Simulation summary

According to r²SCAN + spin-orbit coupling, ZnInAlTe$_{3}$Se (P1) has an intrinsic conductivity normalised by the relaxation time τ at 900 K of 0.00070 ×10¹⁸ per Ω m s.
According to r²SCAN+rVV10, CdZnSe$_{2}$ (R3m) (at 300 K) has a median mean free path of heat-carrying phonons of 68 nm, a median group velocity of heat-carrying phonons of 1.9 km/s and a thermal-conductivity-weighted median phonon lifetime of 36 ps.
At the r2SCAN meta-GGA level, Sr$_{3}$YbRhO$_{6}$ (R-3c) shows an E$_{f}$ of -2.74 eV/atom.
According to r²SCAN+U+rVV10 and HSE06, potassium hexachloromolybdate(III) (P2$_{1}$/c) has an optical dielectric constant of 2.77, a lattice contribution to the static dielectric constant of 3.62, a refractive index (RI) of 1.66, an optical birefringence of 0.018, a below-bandgap Fresnel reflectance of 0.062 and an α$_{e}$ of 23.9 Å³ per formula unit. In the lab, K3MoCl6 (P21/c) shows a refractive index of 1.702 (greatest principal value, N'g).
According to r2SCAN meta-GGA, Mg$_{2}$OSe (Pmmn) has a Fröhlich α (electrons) of 1.21, a binding energy of the electron polaron of 63 meV, an electron polaron mass of 0.31 m₀, a valence-band Fröhlich constant of 2.78, a polaron binding energy for holes of 148 meV and a mean polar LO phonon energy of 51 meV.
At the HSE06 + spin-orbit coupling level, holes in SrLa3MgAlO8 (Amm2) shows a peak relaxation-time-normalized power factor at 300 K of 20 ×10¹⁰ W/(m K² s), a peak relaxation-time-normalized power factor at 600 K of 40 ×10¹⁰ W/(m K² s) and a peak relaxation-time-normalized power factor at 900 K of 52 ×10¹⁰ W/(m K² s).
According to r²SCAN+rVV10, NbS$_{2}$Br$_{2}$ (C2/m) (remark: without LO-TO splitting) has a highest-frequency Γ mode without LO–TO splitting of 595 cm^-1.
At the r2SCAN meta-GGA level, Nb$_{2}$O$_{2}$F$_{3}$ (C2/c) shows a centroid of the Nb-projected phonon DOS of 258 cm^-1, a centroid of the O-projected phonon DOS of 436 cm^-1 and a centroid of the F-projected phonon DOS of 290 cm^-1.